| Formula | Symmetry | System | experimental value | Functional | Ionization potential (IP) [eV] |
|---|---|---|---|---|---|
| wurtzite CdTe(10-10) slab | P6_3mc | - | CdTe (phase not stated): ionisation energy = 5.78 eV (p-type, quoted as hole affinity) | r2SCAN+rVV10 | 5.54 |
| Sr2Bi2Se5(0001) slab | P-3m1 | - | - | r2SCAN+rVV10 | 6.50 |
| NaCuHfSe3 | Pnma | (100) surface | - | r2SCAN meta-GGA | 3.49 |
| SiO2(100) slab | I-42d | - | SiO2 (amorphous): ionisation energy = 9.4 eV | r2SCAN meta-GGA | 8.66 |